DFT results

N12 predicts that ordered Mg$_{0.2}$Hg$_{0.8}$O (I4/m) (cell parameters taken from MgCd$_4$O$_5$) has an electronic density of states near the Fermi level (within about 0.2 eV) of 0.245 states/eV per atom.

In experiments on unstrained InCuS2 (chalcopyrite, I-42d), a = 5.528, c = 11.08 Å (298 K) and the density is 4.75 g/cm³. HSE06 predicts that chalcopyrite InCuS$_2$ ((001) plane strained biaxially by +1%) has an a-axis length of 5.606 Å, a lattice parameter c of 11.04 Å, a density ρ of 4.639 g cm⁻³, a ⟨d$_{NN}$⟩ of 2.385 Å, a smallest first-neighbour distance of copper of 2.353 Å and a d$_{max}$ from Cu to its first coordination shell of 2.353 Å.

PBEsol gives Sc2CuAl3 (R-3m) a resistivity ρ at 300 K of 18 micro-ohm cm.

TM predicts that FeGa2Te4 (P-42m) (-3.6% uniaxial strain along [001], other dimensions held) (remark: not the ground state) has an electronic density of states near the Fermi level (within about 0.2 eV) of 0.124 states/eV per atom, a spin polarization P close to the Fermi level of 3.78 % and a largest on-site spin moment of 3.173 Bohr magnetons.